Compound	Space group	Functional	Remark	Result
Nb12MnAl3	Pmmm	DFT (r2SCAN)	-	μ_0M_s 0.014 T; degree of spin polarisation at the Fermi energy 21 %
RbTl2ClF2	P21/m, monoclinic	r2SCAN+rVV10 shifted to the HSE06 gap	-	refractive index in the long-wavelength limit 1.91; ion-clamped dielectric constant 3.65; index of refraction at 589 nm 1.98; birefringence Δn at long wavelengths 0.102; birefringence at 589 nm 0.126; Abbe number V_d 17
AuTeBr	P21/c, monoclinic	r2SCAN+rVV10	-	average volume per atom 28.9 Å³/atom
TlHP2O6	P-1, triclinic	DFT (r2SCAN)	-	conduction-band effective mass 1.00 m_0
PdGeTe4	Cmc21	r2SCAN+rVV10	-	DOS-weighted average of E − E_F over occupied Te 5s states -11.89 eV; Te 5p electron count per atom (filled states) 4.1; DOS-weighted average of E − E_F over occupied Te 5p states -3.60 eV
RhCu8	I4/mmm, tetragonal	DFT (r2SCAN)	-	shear modulus 55.5 GPa; tensile modulus 151 GPa; ν 0.36; D_calc 9.60 g/cc; bulk modulus −V(∂P/∂V) 175 GPa; universal anisotropy 2.0
La3Zn2In3	Cmcm	DFT (r2SCAN)	-	heat of formation -0.58 eV atom⁻¹
Rb3AcU2Te6	C2/m, monoclinic	r2SCAN+rVV10	-	heat of formation -1.41 eV atom⁻¹
Cu2Au6Zn	C2/m	DFT (r2SCAN)	-	average volume per atom 15.9 Å³/atom
Cs2CoVSe4	Fddd, orthorhombic	r2SCAN+rVV10	-	density-of-states mass of conduction electrons 5.1 m_0; effective conduction band density of states (300 K) 2.9e+20 cm^-3; energy offset of the next same-spin conduction band 0.00 eV; hole effective mass m_p* 3.3 m_0; effective hole mass for density of states calculations 4.4 m_0; 300 K effective density of valence-band states N_V 2.3e+20 cm^-3
Ba6PN2F3	C2/m, monoclinic	r2SCAN+rVV10	-	avg. Bader charge (Ba) 1.37 e; avg. Bader charge (P) -1.83 e; avg. Bader charge (N) -1.84 e; avg. Bader charge (F) -0.90 e
Ca3P3N7	P2/c, monoclinic	DFT (r2SCAN)	-	E above hull 16 meV/atom; cohesive energy 5.00 eV atom⁻¹; D_calc 3.22 g/cc
Ta3V3Ir2	Pmm2, orthorhombic	DFT (r2SCAN)	-	Ta-5d N(E_F) per eV per Ta atom 0.31; V-3d N(E_F) per eV per V atom 0.67; Ir-5d N(E_F) per eV per Ir atom 0.22
Sc2ZrN3	P-3m1, trigonal	DFT (r2SCAN)	-	volume-normalised absorption cross-section of a small spherical particle in water over 400–700 nm 14 μm²/μm³; volume-normalised absorption cross-section of a small spherical particle in water over 700–1350 nm 27 μm²/μm³
La6Pt3C	P21/c	DFT (r2SCAN)	-	bare plasma frequency ω_pl 1.64 eV; root-mean-square Fermi velocity 1.84 ×10⁵ m/s; ρλ 36.7 ×10⁻¹⁶ Ω m²; lowest plasma frequency ω_p 1.32 eV; ω_p,max 1.80 eV; electrical resistivity times electron mean free path (ρ·λ) for transport along the best axis 31.8 ×10⁻¹⁶ Ω m²
Zr2ZnGa3	R-3m, rhombohedral	DFT (r2SCAN)	-	Zr-site V_zz -1.45 ×10²¹ V/m²; Zr quadrupolar asymmetry parameter η_Q 0.00; magnitude of the Zr quadrupole coupling constant 6.18 MHz; highest Zr NQR frequency 1.86 MHz; Zn-site V_zz 2.70 ×10²¹ V/m²; Zn quadrupolar asymmetry parameter η_Q 0.00
ScZr2Pd	I4/mmm, tetragonal	DFT (r2SCAN)	-	interband ε_2 at 3 eV 11; interband ε_2 at 5 eV 9.2
C8H8Ag2N4O5S	P-1, triclinic	r2SCAN+rVV10	-	Ag 4d electron count per atom (filled states) 9.8; centroid of the occupied Ag 4d PDOS (E_VBM = 0) -1.80 eV; C 2p electron count per atom (filled states) 2.6; centroid of the occupied C 2p PDOS (E_VBM = 0) -6.00 eV; O 2p electron count per atom (filled states) 5.0; centroid of the occupied O 2p PDOS (E_VBM = 0) -3.52 eV
RuSbO4	I41md, tetragonal	DFT (r2SCAN)	-	spacing between the uppermost valence band and the next one of like spin 0.35 eV
MnAu5Zn6	Immm, orthorhombic	DFT (r2SCAN)	metallic, and in good metals electrons carry most of the heat	B/G ratio 4.36; longitudinal wave speed c_L 3.54 km/s; transverse sound velocity 1.48 km/s; v_m 1.68 km/s; characteristic Debye temperature Θ 200 K; minimum lattice contribution to the thermal conductivity 0.58 W/(m·K)
LiHoGe	P-62m	DFT (r2SCAN)	-	CIE 1976 lightness 76; CIELAB red-green coordinate a* 2; CIELAB yellow-blue coordinate b* -4; chroma C* 4
FrV(SO4)2	P-3, trigonal	r2SCAN+U	-	effective mass of holes in the a–b plane 3.8 m_0
YFe2Al	Pmma	DFT (r2SCAN)	-	avg. Bader charge (Y) 1.53 e; avg. Bader charge (Fe) -0.67 e; avg. Bader charge (Al) -0.19 e
Sc4SiC2S	P-6m2, hexagonal	DFT (r2SCAN)	-	bare plasma frequency ω_pl 3.52 eV; root-mean-square Fermi velocity 9.43 ×10⁵ m/s; ρλ 37.6 ×10⁻¹⁶ Ω m²; lowest plasma frequency ω_p 0.08 eV; ω_p,max 4.31 eV; electrical resistivity times electron mean free path (ρ·λ) for transport along the best axis 25.1 ×10⁻¹⁶ Ω m²